DFT results

[r2SCAN] Hf3ZrRu2 (P4/mmm, #123): average Bader charge of Hf = 1.06 e, average Bader charge of Zr = 0.27 e, average Bader charge of Ru = -1.68 e